Calculated properties

r2SCAN predicts that BaSr2Fe2SnO9 (space group P-3m1) (remark: doubtful: the cell and its end members may not have kept one structure) has an energy of mixing from Sr3Fe2SnO9 and Ba3Fe2SnO9 in the P-3m1 structure of 6.721 meV/atom.